Calculated properties

formula  system  functional  remark  Bader charge on the attacked Si atom [e]  q_Bader(leaving O) [e]  atoms-in-molecules (AIM) net charge of the molecule's fluorine [e]  transferred-H Bader charge [e]
non-crystalline Na₂Si₂O₅  reaction Si-O + HF → Si-F + H-O of one molecule with one Si-O bond, at one 1.61 Å bond picked as typical, with the attacked Si bonded to 4 O, and the leaving O to 2 Si at an angle of 162° to the bond, at the transition state  r2SCAN+rVV10  a learned potential made the glass; other bonds change too; leaves out any barrier to the bond's final parting; a higher saddle may lie on the way  3.27  -1.57  -0.84  0.70